Computed values

Calculations on a bilayer of GaSe-type Ga2SSe (S-Ga-Ga-Se from the bottom) on GaSe-type Ga2SSe (Se-Ga-Ga-S from the bottom) midway between AbbA BaaB and AbbA CbbC stacking (stacking written from the bottom layer up, anion sites capitalized) with r2SCAN+rVV10 (remark: not checked against measurements) yield a stacking energy relative to AbbA BaaB of 15.57 meV per unit cell and a distance from the top atomic plane of the lower layer to the bottom atomic plane of the upper layer of 3.281 Å.